compound & symmetry & case & method & remark & result \\
\hline
Fe₆GaTe₂ (iron gallium telluride) & Cmcm & - & a learned potential, on slabs that it relaxed and DFT didn't & - & mean surface energy γ of the equilibrium morphology (slabs relaxed by ML force field, not by DFT) 0.75 J/m^2; relative area of the predominant {hkl} family on the equilibrium crystal shape (ECS), from MLIP-optimized slabs without DFT reoptimization 72 %; equilibrium morphology flatness from MLFF-optimised slabs without DFT re-optimisation 1.44; elongation of the Wulff construction from slabs optimized with a machine learning interatomic potential but not with DFT 1.62; equilibrium morphology sphericity (slabs optimised by ML potential, not by DFT) 0.81 \\
ZnMn₁₂Al₇Si₁₁O₄₄(AsO₄) & P1 & - & r2SCAN+U & the magnetic order is undecided & magnetic moment 0.00 μB/atom \\
Mg₃Ge₃V₂O₁₂ & I2₁2₁2₁ & - & r2SCAN+U & - & ρ 4.64 g/cm^3; decomposition energy ΔE_d (compound minus competing phases) 21 meV per atom \\
Na2H3IO6 & R3 & - & r2SCAN+rVV10 & - & bulk elastic modulus 49 GPa \\
Na₂MgSbBr & P4/nmm & - & HSE06 with spin-orbit coupling & - & computed bandgap energy 1.58 eV \\
MgTi₄N₅ (magnesium titanium nitride) & Immm & - & r2SCAN & - & bulk elastic modulus 268 GPa \\
BaCaHfO₄ (barium calcium hafnium oxide) & Cmcm & - & HSE06 & - & computed bandgap energy 5.22 eV \\
AcSBr & Pnma & (101)-oriented surface & r2SCAN+rVV10 & - & E_surf 0.70 J/m^2 \\